Q: What does r²SCAN give for N at the Σ7 (321)[-111] symmetric tilt grain boundary in fcc Ir (1.21 solute atoms per nm²) (remark: this method missed its lab check)?
A: The ΔE_seg of the lowest-energy segregation site vs. the most stable bulk Ir site (negative = favourable) is -1.08 eV.